DFT results

Formula & Space group & Case & Method & Remark & Result \\
\hline
iron trigallide (FeGa$_3$) & P4$_2$/mnm & Ta on the Fe site, 1-in-8 replacement & DFT-r2SCAN & doubtful & energy of substitution 1.54 eV \\
PtSSe & Cm & I on the Se site (site 3 of 4), with 12.5% iodine & rVV10 & - & density of states within about 0.4 eV of the Fermi energy 0.311 states/eV per atom \\